1. gaseous ICl2⁻, singlet, anion of: iodine dichloride: ωB97X-D3(BJ) net Hirshfeld charge on the I atom -0.07 e, partial charge per Cl atom (Hirshfeld) -0.46 e
2. gaseous tBuI⁻, doublet, in loosely held pieces, anion of: tert-butyl iodide: ωB97X-D3(BJ) net Hirshfeld charge on the I atom -0.87 e, Hirshfeld spin population ρ_spin(I) 0.00
3. gaseous IO2⁻, singlet, anion of: iodine dioxide: ωB97X-D3(BJ) net Hirshfeld charge on the I atom 0.16 e, partial charge per O atom (Hirshfeld) -0.58 e